Compound  Symmetry  Method  Spin splitting at the top of the valence band with the r2SCAN meta-GGA [meV]  Linear spin-splitting coefficient at the valence band maximum (r2SCAN) [eV Å]  Rashba contribution to the spin texture at the valence band edge (r2SCAN) [%]  Conduction-band-edge spin splitting calculated with r²SCAN [meV]  r²SCAN linear spin-splitting constant α_CBM [eV Å]
monoclinic Tl₂Si₂O₇  C2/m  r²SCAN with spin-orbit coupling  0.000  0.00  0.00  0.000  0.00